ωB97M-V/C-PCM//B3LYP-D4 predicts that the aqueous reaction CH3C(O)OOH + GeF3(SnH3) → CH3COOH + GeF3(OSnH3) (undissociated molecules at 1 mol/L in pure water, no explicit solvent) (remark: checked against only a few measurements) has a free energy of reaction ΔGr (T = 25 °C) of -327.1 kJ mol⁻¹.
LDA predicts that the fcc Ir Σ11 (113)[1-10] symmetric tilt GB with Co at the boundary (substituting for Ir, 8.16 solute atoms per nm²) has a μ(Co solute) of 1.26 μB.
r²SCAN+rVV10 gives the band of the O-H stretch of hydrogen-bonded OH bonded to two Sr and Ti (4 modes per cell) on hydroxylated tetragonal SrTiO3(001), SrO-ended, with 3.3 OH that bridge two Sr and 3.3 lattice OH per nm² (1.2 nm² cell) (remark: not checked against measurements; the real surface's full reconstruction is left out) an infrared band strength per cell for out-of-plane polarisation of 1000 km/mol.
r²SCAN+rVV10 predicts that a shorted capacitor of tetragonal (P4mm) PbZr0.5Ti0.5O3 (001) between Pt(001) electrodes (17 cation planes thick, ending in PbO, ordered alloy, fcc Pt strained to fit the film, abrupt single-domain model, planes counted from the interface that the polarization points away from) (remark: not checked against measurements) has a PDOS of cation plane 1 at the Fermi level of 0.15 per eV per cation, a PDOS of cation plane 2 at the Fermi level of 0.024 per eV per cation, a PDOS of cation plane 3 at the Fermi level of 0.0062 per eV per cation, a PDOS of cation plane 4 at the Fermi level of 0.00092 per eV per cation, a PDOS of cation plane 5 at the Fermi level of 0.00024 per eV per cation and a PDOS of cation plane 6 at the Fermi level of 3.4e-05 per eV per cation.
ωB97M-V/SMD//B3LYP-D4 gives the Si–O bond-breaking step in the wet etching of SiO2 (modeled by the Si(OSiH3)F2-OSiH3 cluster) by aqueous HF with acetic acid (3 further explicit waters, etchant at 1 mol/L, its parts already together, associative path) (remark: this method missed its lab check) a maximum Gibbs energy rise from the reactants or any minimum to a later transition state at 25 °C of 36.1 kJ mol⁻¹ and a log10 of the Eyring rate constant per bond (s⁻¹) at 25 °C and 1 M preassociated etchant of 6.5.
r²SCAN-D4//ωB97X-D3(BJ) predicts that gaseous WI3 (name: tungsten triiodide) (remark: not checked against measurements; a ground state's spin is unsure) has an adiabatic IE of 7.47 eV.
DD-PBE0 predicts that N on O's site in amorphous InGaZnO4 (at an O site originally bonded to Zn at 1.91 Å, In at 2.16 Å, In at 2.16 Å, In at 2.29 Å) (remark: a learned potential made the glass; not checked against measurements, and a related check on crystals missed; a single hole may be bound too weakly; one site in one model) has a donor ionization energy (+1/0) of 1.77 eV, a (0/−1) CTL below the CBM of 1.38 eV, a (+1/0) CTL above the VBM of 1.66 eV and an acceptor ionization energy (0/−1) of 2.04 eV.
r²SCAN predicts that diffusion of the interstitial H along the Σ5 (210)[001] symmetric tilt grain boundary in L12 Al3Sc (remark: not checked against measurements) has a barrier height for diffusive migration along [001] of 0.40 eV, a barrier height for diffusive migration along [1-20] of 0.49 eV, an excess migration barrier over bulk for the easiest direction of 0.24 eV and a migration barrier in the easiest direction minus the bulk's, plus the segregation energy of -0.23 eV.
binary-encounter-Bethe (BEB) theory on Hartree-Fock orbitals with an ωB97M-V threshold gives gaseous AlCl3(thf) (name: trichloro(tetrahydrofuran)aluminium) (remark: not checked against measurements) a total electron impact ionisation cross-section at 100 eV of 21.4 Å², a total electron impact ionisation cross-section at 200 eV of 16.9 Å², a total electron impact ionisation cross-section at 500 eV of 9.89 Å² and a total electron impact ionisation cross-section at 1000 eV of 5.98 Å².
transition-state theory on optB88-vdW//r²SCAN+rVV10 gives the reaction [C2H3O2]* + Hf(OtBu)4 → OtBu* + [C2H3O2]Hf(OtBu)3 (Hf(OtBu)4 = tetrakis(tert-butoxo)hafnium) at a full inhibitor layer of acetic acid (bound by AcOH + NH2* → C2H3O2* + NH3; 4.3 per nm²), less one molecule per cell, on amorphous Si3N4 surface with 4.3 NH2 nm⁻² and 4.3 NH nm⁻² (1.16 nm² cell, gas at 10 Pa) (remark: not checked against measurements; an unconfirmed saddle; crowded by its periodic images; its edge-sharing tetrahedra may be unusually reactive; one patch of a glass that a learned potential made; the slab has a lower form; with estimated vibrations) a log10 of the rate constant from the adsorbed state in s⁻¹ at 250 °C of -17.7.
harmonic transition-state theory on r²SCAN+rVV10//rev-vdW-DF2 predicts that the reaction Ti(N(CH3)2)3(Cp)* → Ti(N(CH3)2)3* + (Cp)* on Si-terminated TiSi(210) (axes b < c < a) (remark: the same calculation in rev-vdW-DF2 missed its lab check on barriers) has a 200 °C forward rate constant, log10(k/s⁻¹) of 4.5, a 300 °C forward rate constant, log10(k/s⁻¹) of 5.9, a 400 °C forward rate constant, log10(k/s⁻¹) of 6.9, a log10 kb (s⁻¹ per site, unit coverages) at 300 °C of -6.6 and a base-10 logarithm of the reactive sticking coefficient at 300 °C of -2.9.
HSE06 ΔSCF on r²SCAN geometries gives an O atom (of a hydroxyl; neighbours Ga at 1.94 Å (which has 5 O), In at 2.18 Å (6 O), In at 2.54 Å (6 O); H at 1.022 Å; 1.02 Å from the defect) at interstitial H (charge +1; as a hydroxyl; nearest metals Ga at 2.4 Å, Ga at 2.5 Å, In at 2.5 Å, In at 2.6 Å and Ga at 3.1 Å) in amorphous indium gallium oxide with an atomic In:Ga ratio of 1:1 (remark: a learned potential made the glass; without the cell's charged background, about 0.2 eV higher per unit of positive charge) an O 1s chemical shift in binding energy, referenced to the average of all O sites in the defect-free film of 1.16 eV.